Simulation summary

formula; space group; system; method; result
trigonal AcHgO6I; #149; (0001) biaxial strain, ε∥ = +3%, ε⊥ = 0; r2SCAN; static permittivity 18.1
rhombohedral PdPt; #166; -; PBEsol+SOC; density of states within about 0.2 eV of the Fermi level 1.794 states/eV per atom